[r²SCAN+rVV10 with HSE06 band edges] HgZn2Te3 (Cc, monoclinic), Al incorporated on the Zn sublattice (Al_Zn), site 4a at 0.0 0.42 0.0: (+/0) donor level above the valence band = 1.43 eV, (+/0) donor level below the conduction band = 0.01 eV
[HSE06 hybrid DFT] Cu6SnWSe8 (F-43m, cubic), Cu vacancy (V_Cu): (0/-) acceptor level above the valence band = 0.14 eV, (0/-) acceptor level below the conduction band = 0.91 eV